Formula & Symmetry & Theory & Calculated band gap [eV] \\
\hline
intermetallic Ni$_2$AgSn & #216 & RPBE & 0.00 \\